DFT results

| compound | space group | case | theory | result |
|---|---|---|---|---|
| SmVO4 | I41/a | at 600 K | r²SCAN | lattice thermal conductivity (a) 3.8 W/(m K); lattice thermal conductivity (b) 3.8 W/(m K); lattice thermal conductivity (c) 3.1 W/(m K) |
| monoclinic PtSeS | C2/m, No. 12 | T/K = 600 | r2SCAN+rVV10 | lattice thermal conductivity 26 W/(m K); isotopically pure lattice thermal conductivity 27 W/(m K); lattice thermal conductivity in 100 nm grains 13 W/(m K); lattice thermal diffusivity 14 mm²/s; isochoric heat capacity 1.89 MJ/(m³ K); heat capacity weighted anharmonic linewidth percent of frequency 0.74 |